Computed values

[r2SCAN meta-GGA] MoPt5 [P-62m], (10-10) surface, 12.4 Å film: γ_surf = 2.07 J m⁻²
[PET-OMat-S (machine-learned potential)] RhIrW2(100) surface [I4/mmm, #139], 3.9 Å thick film: γ_surf = 2.96 J m⁻²
[SevenNet-0 (machine-learned potential)] Al2Fe3(100) surface [Fdd2, #43], 8.6 Å thick film (remark: doubtful: the cells may differ in a second way, such as a distortion that only some of them made, so their differences needn't come from the stated change): γ_surf = 1.77 J m⁻²
[r²SCAN+rVV10] ZnLaPO(100) surface [P4/nmm, #129], 10.0 Å thick film: γ_surf = 1.19 J m⁻²
[r2SCAN meta-GGA] Cr4Mo3(110) surface [I4/mmm, #139], 6.3 Å thick film: γ_surf = 3.12 J m⁻²
[MACE-MPA-0 (machine-learned potential)] GaCuY2(110) surface [P4/mmm, #123], 7.3 Å thick film: γ_surf = 1.02 J m⁻²
[DFT (PBEsol)] BiSnSe3(010) surface [P2_1/m, #11], 8.1 Å thick film: γ_surf = 0.33 J m⁻²
[HSE06 hybrid DFT] Au6SrGe(11-20) surface [R-3m, #166], 10.3 Å thick film (remark: doubtful: it includes the strain energy of another functional's geometry): γ_surf = 0.74 J m⁻²